Calculated properties

V_S–Ga_Sn defect complex in free-standing 1L 1T-SnS₂ / rev-vdW-DF2 (remark: not checked against measurements) / association energy (isolated defects minus complex) for neutral pair from neutral constituents 1.42 eV
V_S–W_Hf defect complex in free-standing 1L 1T-HfS₂ / HSE06 hybrid DFT (remark: depends on the cell's size; not checked against measurements) / association energy (isolated defects minus complex) for neutral pair from neutral constituents 1.03 eV
Nb on W's site beside Cl on S's site in free-standing monolayer 2H-WS₂ / HSE06 hybrid DFT (remark: not checked against measurements) / association energy (isolated defects minus complex) for neutral pair from neutral constituents 2.18 eV
Co_Mo with an adjacent Se vacancy in freestanding single-layer 2H-MoSe₂ / HSE06 hybrid DFT (remark: not checked against measurements) / association energy (isolated defects minus complex) for neutral pair from neutral constituents 1.75 eV